Computed values

Within PBEsol, a neutral C vacancy in Hf2CO in R-3m (28-atom cell, from the pure elements) is found to have a formation enthalpy of 3.04 eV.
ScAlB2N4 in Pm, no. 6 was studied in AM05, where its calculated energy band gap equals 2.15 eV.
Neutral Hf_i in Hf3Ni2Si3 in Cmcm, no. 63 (48-atom cell, from the pure elements) was studied in r2SCAN+rVV10 (remark: doubtful: it includes the strain energy of another functional's geometry), where its formation enthalpy equals 5.38 eV.
Within SevenNet-0 (machine-learned potential), IrPt4 in I4/m, no. 87 is found to have a mean atomic volume of 15.5 Å^3/atom.